Calculated properties

With PBE+U, we obtain for Heusler TmAu2In in Fm-3m a density of states N(E) averaged over approximately EF ± 0.2 eV of 2.238 states/eV per atom, a mean Fermi speed of 1.985 10⁵ m/s, a spin polarization near the Fermi level of -80.19 % and a max. atomic spin moment ms of 1.422 μB.

Calculations on CoNi in P4/nmm with revTPSS yield a density of states N(E) averaged over approximately EF ± 0.2 eV of 1.177 states/eV per atom, a spin polarization near the Fermi level of -75.30 % and a max. atomic spin moment ms of 1.684 μB. Experiment gives CoNi (Fm-3m) an ordered moment of 1.8 μB (for Co, neutron diffraction).

With DFT (PBE), we obtain for IrCoNi2Si4 in Pm (in the unit cell of IrPtNi2Si4) a density of states N(E) averaged over approximately EF ± 0.2 eV of 0.351 states/eV per atom.

With WC, we obtain for CoMo in R-3m (remark: not the ground state) a density of states N(E) averaged over approximately EF ± 0.2 eV of 1.189 states/eV per atom, a mean Fermi speed of 4.300 10⁵ m/s, a spin polarization near the Fermi level of -2.71 % and a max. atomic spin moment ms of 0.397 μB.